Crystal; Symmetry; Case; Functional; Remark; E_vac − E_F [eV]
NiTiSi2; Pmmn; (1 0 0) surface plane, 7.7 Å film; DFT-LDA; -; 4.82
Zn2PBr; P3m1; 2D sheet, 3 layers; DFT-LDA; doubtful; 4.32
TiZrSe4; P2/m; 2D sheet, 2 layers; PBE+D3(BJ); -; 5.33
GaTlSeTe; R3m; 2D sheet, 2 layers; DFT-LDA; -; 4.86